The reaction OH* + BuCCH → C6H9* + H2O (BuCCH = 1-hexyne) on amorphous HfO₂ with 6.7 OH per 100 Å² of surface (supercell area of 1.19 nm²) was studied in rev-vdW-DF2//r2SCAN+rVV10 (remark: not checked against measurements; one patch of a glass that a learned potential made), where its adsorbed-product state energy with respect to the isolated reactants equals -0.09 eV, its ΔE, separated reactants → separated products equals 0.70 eV and its by-product desorption energy equals 0.80 eV.
Within optB88-vdW//rev-vdW-DF2, the fragmentation of adsorbed SiFN(CH₃)₂ into N(CH₃)₂ and SiF adspecies on Si-terminated TiSi₂(111), Strukturbericht C54 (remark: not checked against measurements) is found to have a reaction energy for separately adsorbed reactants and products of 0.25 eV.
the surface reaction IrF₆_ads → IrF₅_ads + F_ads on single-crystal Ir(111) was studied in optB88-vdW//rev-vdW-DF2 (remark: this method puts whole depositions too far uphill), where its reaction energy for separately adsorbed reactants and products equals -0.66 eV.
the surface reaction N₂O_ads → N₂_ads + O_ads on single-crystal Rh(111) was studied in optB88-vdW//rev-vdW-DF2 (remark: not checked against measurements), where its reaction energy for separately adsorbed reactants and products equals -2.65 eV.
the reaction MoO2(NH3)Br* → MoO2Br* + NH3* on Mo/N-terminated β-Mo2N(001) was studied in rev-vdW-DF2 (remark: this method puts whole depositions too far uphill; the program warned about an electronic state), where its reaction energy for separately adsorbed reactants and products equals -0.08 eV.
Within rev-vdW-DF2//r2SCAN+rVV10, the reaction O-H* + Ru(EtCp)2 → O-Ru(EtCp)* + EtCpH (Ru(EtCp)2 = bis(ethylcyclopentadienyl)ruthenium) at a full inhibitor layer of pivalic acid (bound by tBuCOOH + OH* → C5H9O2* + H2O; 2.8 per nm²), less one molecule per cell, on amorphous SiO₂ with 4.1 OH per 100 Å² of surface (supercell area of 1.45 nm²) (remark: not checked against measurements; one patch of a glass that a learned potential made; the slab has a lower form) is found to have an adsorbed-product state energy with respect to the isolated reactants of 0.61 eV.
Within rev-vdW-DF2, the reaction Mo(acac)* + H* → Mo* + Hacac* on Mo(110) (Hacac: acetylacetone (enol), acac: acetylacetonate) (remark: this method puts whole depositions too far uphill) is found to have a reaction energy for separately adsorbed reactants and products of 1.07 eV.
Within optB88-vdW//r2SCAN+rVV10, the reaction H2 → H* + H* on clean W(110) surface (supercell area of 1.13 nm²) (remark: not checked against measurements) is found to have an adsorbed-product state energy with respect to the isolated reactants of -1.34 eV.